{"compound": "orthorhombic YF3", "space_group": "Pnma", "system": "Sn atom occupying an Y lattice site", "method": "DD-RSH-CAM", "nearest-neighbour Sn–F distance, charge state +1 [Å]": 1.99, "off-center displacement of Sn (charge state +1) [Å]": 0.08, "nearest-neighbour Sn–F distance, charge state -1 [Å]": 2.42, "off-center displacement of Sn (charge state -1) [Å]": 0.10, "nearest-neighbour Sn–F distance, charge state -2 [Å]": 2.40, "off-center displacement of Sn (charge state -2) [Å]": 0.36}